Simulation summary

Sc6MgS8 [Fm-3m] by HSE06 => calculated band gap 0.00 eV
C4H6CuO6 [P21/c] by HSE06 => calculated band gap 4.38 eV